Calculated properties

Q: What does vdW-DF3-opt2 give for trigonal Hf1 Se6 Sn2 in P-3m1, trigonal?
A: The softest optical mode frequency at q = 0 (negative if unstable) is 17.05 cm^-1.

Q: What does RPA@r2SCAN give for NaGeAs in R3m?
A: The E_form is -0.35 eV per atom.

Task: estimate the DFT-PBEsol result for rhombohedral Al2 As1 Sb1 in R3m, rhombohedral.
Answer: average volume per atom 25.9 A^3/atom

Task: estimate the PET-OMat-S (machine-learned potential) result for CdGa2Te2Se2 in C2.
Answer: average volume per atom 30.4 A^3/atom

Q: What does MACE-MPA-0 (machine-learned potential) give for tetragonal In1 O1 Sc1 Yb2 in P4/mmm, tetragonal?
A: The bulk modulus is 58 GPa.

Q: What does hybrid DFT (HSE06) give for PdPbCl6 in R-3m?
A: The calculated band gap is 1.76 eV.

Task: estimate the SevenNet-l3i5 (machine-learned potential) result for triclinic Cd1 Ga2 S3 Se1 in P1, triclinic.
Answer: modulus of rigidity (Hill average) 17.80 GPa, Hill Young's modulus EH 45.49 GPa, Voigt-Reuss-Hill Poisson ratio ν_VRH 0.278, longitudinal acoustic velocity (polycrystalline average) 3.741 km/s, S-wave velocity of the polycrystalline material 2.075 km/s and elastic-constant Debye temperature TD 236.9 K

Task: estimate the PBEsol+D3 result for InAl5N6 in R3.
Answer: calculated band gap 3.09 eV